compound  space group  method  electron band mass [m0]
ordered Mg0.25Cd0.5Zn0.25O  No. 156  DFT (PBE)  0.12